{"formula": "Cd2ZnSeTe2", "sg": "I-4m2", "case": "(100) surface, 4.4 Å film", "xc": "optB88-vdW", "γ_surf [J m⁻²]": 0.3}
{"formula": "In4Ga2N5As", "sg": "P1", "case": "neutral Ga interstitial, 24-atom cell, from the pure elements", "xc": "GGA-PBEsol", "remark": "doubtful: a label or description may not fit the structure that was computed", "E_f [eV]": 2.6}
{"formula": "beta-RbCrCl3", "sg": "C2/m", "xc": "r²SCAN+rVV10", "remark": "not the ground state", "largest local spin magnetic moment μ_spin [Bohr magnetons]": 3.588}
{"formula": "Ag1 Al4 Au3 La2", "sg": "C222, #21", "case": "In(Al) (site 2 of 3), 1 in 12", "xc": "GGA-PBEsol", "substitutional energy [eV]": 0.5}
{"formula": "Ge1 Si3 V1 W1", "sg": "P4mm, #99", "case": "(110)-oriented surface, 4.5 Å film", "xc": "HSE", "work function [eV]": 4.4}
{"formula": "SrPbSe2", "sg": "P4/mmm", "xc": "PET-MAD-S 1.6 (machine-learned potential)", "lowest zone-center optical phonon frequency (negative if imaginary) [1/cm]": 21.03}
{"formula": "Al8 Mg1 Ni4", "sg": "C2/m, #12", "case": "neutral Ni(Al) (14-fold site), 26-atom cell, from the pure elements", "xc": "GGA-PBEsol", "E_f [eV]": 0.1}
{"formula": "FePdAl2", "sg": "P4/mmm", "case": "(110) surface, 6.2 Å film", "xc": "r²SCAN", "DOS within ~0.2 eV of EF [states/eV per atom]": 0.484, "degree of spin polarisation around EF [%]": -35.03, "largest local spin magnetic moment μ_spin [Bohr magnetons]": 2.266}
{"formula": "Zr6GaBi2", "sg": "P-62m", "case": "(10-10) surface, 6.6 Å film", "xc": "optPBE-vdW", "DOS within ~0.2 eV of EF [states/eV per atom]": 1.304}
{"formula": "MoRu6Al5", "sg": "Immm", "case": "(001) surface, 19.0 Å film", "xc": "GGA-PBEsol", "work function [eV]": 4.7}
{"formula": "As1 Pd5 Pt1", "sg": "P4/mmm, #123", "case": "Al(As), 1 in 4", "xc": "HSE", "substitutional energy [eV]": -0.8}
{"formula": "Ba1 Pd1 Sb2", "sg": "P21/m, #11", "case": "neutral v(Ba), 32-atom cell, from the pure elements", "xc": "r²SCAN", "E_f [eV]": 3.9}
{"formula": "Ni1 O2 Sb1", "sg": "C2221, #20", "xc": "PET-OMat-S (machine-learned potential)", "Hill-averaged shear modulus GH [GPa]": 37.17, "Hill Young's modulus EH [GPa]": 93.67, "ν_VRH": 0.260, "longitudinal acoustic velocity (polycrystalline average) [km/s]": 4.274, "polycrystalline transverse sound velocity [km/s]": 2.434, "Debye temperature from elastic constants [K]": 333.8}
{"formula": "Ni5O8", "sg": "C2/m", "case": "neutral Ni vacancy (site 3 of 3), 26-atom cell", "xc": "HSE", "remark": "not the ground state", "theoretical largest eigenvalue gap in the neighborhood of the Fermi level [eV]": 1.022, "theoretical HOMO-LUMO gap [eV]": 1.022, "total spin moment per cell [Bohr magnetons]": 4, "largest local spin magnetic moment μ_spin [Bohr magnetons]": 1.676}
{"formula": "Te8 Ti1 Zr3", "sg": "R-3m, #166", "case": "sheet, 1 layer", "xc": "rVV10", "remark": "doubtful", "DOS within ~0.2 eV of EF [states/eV per atom]": 0.285}
{"formula": "Al1 Fe2 Pt3", "sg": "Cmmm, #65", "case": "(010)-oriented surface, 5.8 Å film", "xc": "HISS", "theoretical Eg [eV]": 0.0}